Calculations on a Cu–F defect pair (Cu_Zn–F_O) in ZnO (charge 0) with r²SCAN (remark: such values missed their lab check, which had only other elements) yield an initial-state Zn 2p binding-energy shift from the perfect crystal (one atom 2.6 Å from the defect's centre) of 0.40 eV, an initial-state Zn 2p binding-energy shift from the perfect crystal (mean over 2 atoms 2.8 Å from the defect's centre) of 0.39 eV, an initial-state Zn 2p binding-energy shift from the perfect crystal (mean over 2 atoms 3.2 Å from the defect's centre) of -0.03 eV, an initial-state Zn 2p binding-energy shift from the perfect crystal (mean over 2 atoms 3.8 Å from the defect's centre) of -0.17 eV, an initial-state Zn 2p binding-energy shift from the perfect crystal (one atom 3.9 Å from the defect's centre) of -0.03 eV and an initial-state Zn 2p binding-energy shift from the perfect crystal (one atom 4.0 Å from the defect's centre) of -0.03 eV.